First-principles data

At the DFT-PBE level, InAlAsSb [Pmm2] (-1% biaxial strain in the (001) plane) (remark: doubtful: the gap is so narrow that the bands may be crossed or inverted) shows a calculated band gap of 0.09 eV.